ScAs3Te6 in R3m
functional: rVV10
remark: without LO-TO splitting
highest zone-center phonon: 234 cm-1

Cu<sub>2</sub>GeSTe<sub>2</sub> in Imm2, +3% uniaxial strain along [001], other dimensions held
functional: DFT-PBEsol
remark: without LO-TO splitting
highest zone-center phonon: 287 cm-1